First-principles data

## RbLiCu₂Te₂ (P-3m1, trigonal)
WC results
formation energy: -0.54 eV/atom

## ordered In₀.₇₅Ga₀.₂₅Sb (P-43m, cubic)
DFT-PBE results
formation energy: -0.12 eV/atom